Calculated properties

r2SCAN+rVV10 predicts that Al adatom on a free-standing 1T-ZrS2 monolayer with a nearest-neighbour S divacancy across the layer, one vacancy in the top and one in the bottom face (where the atom settles on the sheet) has a Bader charge of Al of 0.62 e, a shortest Al-S distance of 2.33 Å and a shortest Al-Zr distance of 2.81 Å.
a collision-limit estimate on CCSD(T)//PBE0-D3(BJ) predicts that the gas-phase reaction GeH3I → GeH2I + H (remark: not checked against measurements) has a log10 of an upper bound on the high-pressure rate constant in s⁻¹ (200 °C) of -20.7, a log10 of an upper bound on the high-pressure rate constant in s⁻¹ (300 °C) of -14.1 and a log10 of an upper bound on the high-pressure rate constant in s⁻¹ (400 °C) of -9.4.
r2SCAN gives interstitial Au diffusion in Si-I (path: the lowest for long-range travel, charge +1) (remark: this method missed its lab check) a migration volume (positive if pressure raises the barrier) of -3.9 Å³, a slope of the migration barrier with tensile biaxial strain in the (001) plane of 30 meV/%, a slope of the migration barrier with tensile strain under uniaxial stress along [110] (minimum over orientations) of 10 meV/% and a slope of the migration barrier with tensile strain under uniaxial stress along [110] (maximum over orientations) of 18 meV/%.
harmonic transition-state theory on RPBE//rev-vdW-DF2 predicts that the reaction Mo(C6H6)2* → Mo(cyclo[CCHCHCHCHCH])(C6H6)* + H* on Mo(110) precovered with 1.1 C6H6 per nm² (1.75 nm² cell) (remark: any barrier to entering the layer is left out; may be too fast, as any rise to the separated fragments isn't counted) has a log10 of the reaction probability per collision from the gas (300 °C, if the layer doesn't block it) of -10.7.
r2SCAN predicts that (Mg, Si)-codoped GaN in the rocksalt structure (25% and 25% of cation sites, respectively) (0 GPa, Ga24Mg12Si12N48 quasirandom supercell, single configuration) (remark: the same calculation in r2SCAN+rVV10 missed its lab check) has an energy relative to the wurtzite phase of 639.2 meV per formula unit.
ωB97X-D3(BJ) gives gaseous RuF2(CO)2 (name: dicarbonyldifluororuthenium) (remark: a ground state's spin is unsure) a Ru-F distance (center to ligand) of 1.931 Å, a Ru-C distance (center to ligand) of 1.806 Å, a C-Ru-C angle of 86 degrees, a C-Ru-F angle of 101 degrees and a F-Ru-F angle of 150 degrees.
scalar-relativistic r2SCAN gives the aluminum–nickel neutral-atom pair in isolation (collision: head-on, energy: CM frame, electronic state: lowest found) (remark: not checked against measurements) a distance of closest approach (at 1000 eV) of 0.4467 Å and a distance of closest approach (at 3000 eV) of 0.2959 Å.
r2SCAN gives an O atom (bonded to 2 In and 2 Zn; 2.79 Å from the defect) at an O vacancy holding one H (charge -1; as H on metal; the missing O was bonded to 2 In and 1 Ga; nearest metals Ga at 1.7 Å, In at 1.9 Å, Ga at 3.3 Å, Zn at 3.6 Å and In at 3.7 Å) in InGaZnO4 in a low-density amorphous state at 4.75 g/cm³ (remark: not checked against measurements; a learned potential made the glass; it may ionize in a larger cell; metals trap two of the electrons, and in HSE06 such forms are almost never as stable as charge +1; without the cell's charged background, about 0.2 eV higher per unit of positive charge; with the core hole its sign may differ) an initial-state O 1s binding-energy shift (relative to its element's mean in the defect-free film) of -0.51 eV and an initial-state O 1s binding-energy shift (relative to the same atom without the defect) of -0.21 eV.
r2SCAN+rVV10 predicts that Y-doped AlN in the planar-constrained layered hexagonal phase (8.33% overall cation substitution, dopants only in every other (0001) plane) (Al44Y4N48 supercell, zero stress) has a volume per cation site of 20.67 Å³ and a c/a ratio of 1.279.
ωB97M-V//r2SCAN+rVV10 gives the reaction Hf(OCH3)* + 3 F* → Hf vacancy + HfF3(OCH3)(g) at a top Hf atom (originally bonded to 5 F and 1 O) on amorphous HfO2 with 6.7 F per nm² (1.19 nm² cell) (remark: not checked against measurements; one patch of a glass that a learned potential made; the surface is metastable, as it has a lower form) a desorption energy of the etch product of 4.82 eV.
ωB97M-V/SMD//B3LYP-D4 gives aqueous Ge-Si scission with HF2⁻ as the etching species (GeH(GeH3)2-SiH3 cluster for SiGe) (3 additional explicit water molecules, 1 M etchant, direct pathway without adduct formation) (remark: this method missed its lab check; ωB97M-V's barriers for Ge and SiGe are far above those from measured etch rates) a gas-phase electronic part of the Gibbs energy barrier at 25 °C of 88.9 kJ/mol, a continuum solvation part of the Gibbs energy barrier at 25 °C of 47.2 kJ/mol, a zero-point part of the Gibbs energy barrier at 25 °C of -9.7 kJ/mol, a thermal enthalpy part of the Gibbs energy barrier at 25 °C of 2.1 kJ/mol and an entropic (-TΔS) part of the Gibbs energy barrier at 25 °C of 49.5 kJ/mol.
HSE06-D3(BJ)//r2SCAN+rVV10 with a CCSD(T) cluster correction gives the reaction N-H* + SiMe3(NHSiMe3) → N-SiMe2(NHSiMe3)* + CH4 (first ligand exchange) on β-Si3N4(0001) with respective NH2 and NH surface densities of 6.0 and 6.0 nm⁻² (periodic cell with a 1.50 nm² cross section) (remark: not checked against measurements) an adsorption energy before reaction (negative if bound) of -0.68 eV, a reaction energy (from the separated reactants to the separated products) of -1.47 eV, a reaction energy (from the separated reactants to the adsorbed products, before desorption) of -1.66 eV and a desorption energy of the gaseous product of 0.19 eV.